Calculated properties

BiMg2Se3F (space group Pc); r²SCAN+rVV10; volume: 22 Å³ per atom
Cr2CuAs2 (space group P-6m2); r²SCAN+rVV10; density ρ: 6.44 g/cc; energy above the convex hull of competing phases: 205 meV atom⁻¹; cohesive energy: 3.67 eV per atom; N(E_F): 0.36 per eV per atom
LiLa4MoTc2O12 (010) (space group P-1, No. 2); r²SCAN (remark: may be polar); surface energy: 1.4 J/m2
Cu2RhTiO6 (copper rhodium titanium oxide) (space group Ibca, No. 73); r²SCAN; density ρ: 5.97 g/cc; energy above the convex hull of competing phases: 76 meV atom⁻¹; cohesive energy: 5.01 eV per atom
ZnFe2S4 (zinc iron sulfide) (space group I-42m, No. 121); r²SCAN; largest atomic magnetic moment: 3.42 μ_B; magnetisation μ_0M: 0.00 T; energy of the lowest non-ferromagnetic order relative to the ferromagnetic state: -498.9 meV per magnetic atom
YPd3Se4 (yttrium palladium selenide) (space group Pm-3n, No. 223); r²SCAN+rVV10; volume: 21 Å³ per atom
intermetallic Mn2Co (space group I4/mmm, No. 139); r²SCAN; density ρ: 7.45 g/cc; cohesive energy: 3.96 eV per atom; N(E_F): 0.151 per eV per atom
intermetallic Ti3MoAl2 (space group P4/mmm, No. 123); r²SCAN; net magnetization: 0.0 μ_B/atom
LiSn2As2 (lithium tin arsenide) (space group R-3m, No. 166); rev-vdW-DF2; heat of formation: -0.2 eV per atom
HfOSe (space group P213); r²SCAN+rVV10; calculated band gap: 2.8 eV
nickel metaphosphate (NiP2O6) (space group C2/c, No. 15); r²SCAN+U; net magnetization: 0.0 μ_B/atom
Zr2OSe3 (space group Pnma, No. 62); r²SCAN+rVV10; net magnetization: 0.0 μ_B/atom
HfZr4C4 (hafnium zirconium carbide) (space group P-1, No. 2); r²SCAN; heat of formation: -1.0 eV per atom
CdIn2SnSb4 (cadmium indium tin antimonide) (space group P2221, No. 17); r²SCAN+rVV10; shear elastic modulus: 21 GPa; Young's modulus of elasticity: 55 GPa
CrRuF8 (chromium ruthenium fluoride) (space group P-1, No. 2); r²SCAN+U+rVV10; heat of formation: -2.3 eV per atom
CuGaO3 (copper gallium oxide) (space group Ibca, No. 73); r²SCAN; volume: 10 Å³ per atom
Sc11ZrCo7B16 (scandium zirconium cobalt boride) (space group P6/mmm, No. 191); r²SCAN; volume: 12 Å³ per atom
BiPtTiO6 (bismuth platinum titanium oxide) (space group P312, No. 149); r²SCAN+rVV10; volume: 12 Å³ per atom
BaNiTiO4 (space group Fmm2); r²SCAN+U; net magnetization: 0.0 μ_B/atom
CaC2As2 (space group P-1, No. 2); r²SCAN; volume: 19 Å³ per atom
Ca3ZrSe4 (space group P3m1); r²SCAN+rVV10; shear elastic modulus: 44 GPa; Young's modulus of elasticity: 109 GPa
NiFeHfO5 (space group Pmmn); r²SCAN+U; heat of formation: -2.1 eV per atom
Cu3Zn2O5 (copper zinc oxide) (space group P1, No. 1); r²SCAN; density ρ: 6.12 g/cc; energy above the convex hull of competing phases: 50 meV atom⁻¹; cohesive energy: 3.95 eV per atom
NiPdGe (nickel palladium germanide) (space group P4/nmm, No. 129); r²SCAN; shear elastic modulus: 58 GPa; Young's modulus of elasticity: 157 GPa
Ca2TiReO6 (calcium titanium rhenium oxide) (space group P21/c, No. 14); HSE06; calculated smallest valence-to-conduction band separation at the same k-point: 1.75 eV
ordered Mg0.75Zn0.25O (space group Cm, No. 8); r²SCAN; K_0: 130 GPa
intermetallic Co2NiGa4 (112) (space group I4/mmm, No. 139); r²SCAN; surface energy: 1.5 J/m2
Li11Nb12O36 (lithium niobium oxide) (space group P1, No. 1); r²SCAN; K_0: 111 GPa
argutite (germanium dioxide), (100)-oriented surface; r²SCAN; surface energy: 1.2 J/m2
Cd2CoO4 (cadmium cobalt oxide) (space group Fd-3m, No. 227); r²SCAN+U; volume: 13 Å³ per atom
KCrSe2 (potassium chromium selenide) (space group R-3m, No. 166); r²SCAN+rVV10; volume: 23 Å³ per atom
Ba2SmMgN3 (barium samarium magnesium nitride) (space group C2/m, No. 12); r²SCAN+rVV10; volume: 21 Å³ per atom